First-principles data

Compound & Space group & Case & Method & Remark & Result \\
\hline
MgYNi2Si2 & P-3m1 & (11-20) surface, 8.1 Å film & BLYP & - & calculated band gap 0.00 eV \\
In$_{3}$Al$_{2}$PAs$_{4}$ & Imm2 & (100) slab, 4.1 Å thick film & r²SCAN+D3(BJ) & - & ionization potential 5.47 eV \\
La$_{6}$GeTe$_{3}$S$_{2}$ & C2/m & (010) slab, 12.9 Å thick film & DFT-LDA & - & E$_{vac}$ − E$_{F}$ 2.91 eV \\
scandium orthoaluminate perovskite & Pnma & (100) slab, 5.2 Å thick film & SevenNet-0 (machine-learned potential) & - & specific surface energy 1.36 J/m^2 \\
Mg$_{3}$PtAl$_{3}$Ge$_{2}$ & P$\bar{6}$2m & (10$\bar{1}$0) slab, 17.5 Å thick film & HSE06 hybrid DFT & doubtful & E$_{vac}$ − E$_{F}$ 3.98 eV \\
Ta2Ni3 & P4/nmm & - & MACE-MPA-0 (machine-learned potential) & - & softest optical mode frequency at q = 0 (negative if unstable) 57.84 cm^-1 \\
TaVPt$_{14}$ & P4/mmm & neutral vanadium antisite on the Pt site (site 1 of 5), 32-atom host supercell, chemical potentials taken from the elemental phases & DFT (PBEsol) & - & formation energy E$_{f}$ -1.37 eV \\
La$_{2}$CuAl$_{6}$Si$_{4}$ & R$\bar{3}$m & (10$\bar{1}$1) slab, 10.8 Å thick film & HSEsol & - & E$_{vac}$ − E$_{F}$ 3.56 eV \\
HfZrInAl & P4mm & point defect Fe$_{Al}$, substituted fraction x = 1/8 & DFT (PBEsol) & - & D(E) averaged from about 0.4 eV below to about 0.4 eV above E$_{F}$ 0.697 states/eV per atom; DOS spin polarization near E$_{F}$ 5.12 %; largest local magnetic moment (spin contribution) 1.523 μB \\
Al$_{2}$PAs & P1 & point defect H$_{i}^{0}$, 32-atom host supercell, chemical potentials taken from the elemental phases & AM05 & doubtful: it includes the strain energy of another functional's geometry & formation energy E$_{f}$ 2.08 eV \\
InN & F-43m & Cr substituting for In, 1 in 16 & DFT-LDA & doubtful: it includes the strain energy of another functional's geometry & substitutional energy -0.02 eV \\
CdC4N2H4Cl2 & C2/m & Br substituting for Cl, 1 in 4 & HSE06 hybrid DFT & - & substitutional energy 0.29 eV \\
Zr$_{2}$PdNiCu$_{2}$Ga$_{2}$ & P$\bar{4}$m2 & point defect V$_{Ni}^{0}$, 32-site supercell & r2SCAN meta-GGA & - & average outward displacement of the defect's nearest neighbors -0.048 Å; maximum change in position of a host atom 0.127 Å \\
SnGe & Cm & Bi substituting for Ge (next to 2 Ge and 2 Sn), 1 in 18 & DFT (PBEsol) & - & D(E) averaged from about 0.4 eV below to about 0.4 eV above E$_{F}$ 0.157 states/eV per atom \\
TiRu$_{3}$Al$_{2}$ & P4/mmm & point defect Al$_{Ru}^{0}$ (next to 8 Al), 24-site supercell & AM05 & - & D(E) averaged from about 0.4 eV below to about 0.4 eV above E$_{F}$ 0.454 states/eV per atom \\
In$_{5}$AsSb$_{4}$ & I$\bar{4}$ & (100) slab, 10.2 Å thick film & HSE06 hybrid DFT & doubtful: the cells may differ in a second way, such as a distortion that only some of them made, so their differences needn't come from the stated change & electron affinity χ 3.80 eV \\
Cu$_{2}$HgGeS$_{3}$Se & Cm & - & HSE06 hybrid DFT & - & calculated min. direct gap 1.014 eV \\
calcium fluorotitanate & Fm$\bar{3}$m & (001) slab, 8.2 Å thick film & HSE06 hybrid DFT & - & ionization potential 11.15 eV \\
ZrMo$_{3}$S$_{5}$Te$_{3}$ & P3m1 & point defect As$_{S}$ (site 4 of 5), substituted fraction x = 1/20 & PET-OMat-S (machine-learned potential) & doubtful: it includes the strain energy of another functional's geometry & substitutional energy 2.02 eV \\
IrRh$_{3}$ & I4/mmm & point defect Mn$_{Rh}$ (site 1 of 2), substituted fraction x = 1/24 & DFT (PBEsol) & - & D(E) averaged from about 0.4 eV below to about 0.4 eV above E$_{F}$ 1.188 states/eV per atom; DOS spin polarization near E$_{F}$ 1.02 %; largest local magnetic moment (spin contribution) 2.857 μB \\
GaAl$_{4}$PSb$_{4}$ & Imm2 & - & DFT (PBEsol) & - & K$_{0}$ 57 GPa \\
MgZn2Se2Te & Cm & - & WC & - & volume 25.5 Å3/atom \\
MgPdGa & I4mm & (100) slab, 6.5 Å thick film & WC & - & E$_{vac}$ − E$_{F}$ 3.48 eV \\
Ta4VCrFe2 & P4/mmm & - & PET-OMat-S (machine-learned potential) & - & K$_{0}$ 210 GPa \\
Fe5Co2 & R-3m & (0001) surface, 11.3 Å film & DFT (PBEsol) & - & specific surface energy 3.24 J/m^2 \\
BaCoGa$_{6}$ & P4/mmm & point defect Ni$_{Co}$, substituted fraction x = 1/4 & HSE06 hybrid DFT & - & D(E) averaged from about 0.4 eV below to about 0.4 eV above E$_{F}$ 0.315 states/eV per atom \\
Ga$_{3}$AlN$_{4}$ & R3m & (11$\bar{2}$0) slab, 6.3 Å thick film & optB88-vdW & - & ionization potential 5.87 eV \\
Mg$_{4}$Pd$_{3}$ & R$\bar{3}$ & - & r²SCAN+SOC & doubtful & D(E) averaged from about 0.4 eV below to about 0.4 eV above E$_{F}$ 0.370 states/eV per atom \\
Sr4In2Ga & - & (10-11) film, about 14 Å thick (on the ordered crystal's own axes) & optB88-vdW & - & D(E) averaged from about 0.2 eV below to about 0.2 eV above E$_{F}$ 0.909 states/eV per atom \\
Li4OsH6 & R-3c & Ir substituting for Os, 1 in 4 & r²SCAN+SOC & doubtful & total spin magnetic moment of the cell 0.382 μB; largest local magnetic moment (spin contribution) 0.087 μB; maximum on-site orbital magnetic moment (absolute value) 0.001 μB \\
Sc$_{2}$PdAg & Fm$\bar{3}$m & - & r2SCAN meta-GGA & - & cell parameter a 6.705 Å \\
L21 NbRu$_{2}$Al & - & - & HSE06 hybrid DFT & - & D(E) averaged from about 0.4 eV below to about 0.4 eV above E$_{F}$ 0.021 states/eV per atom \\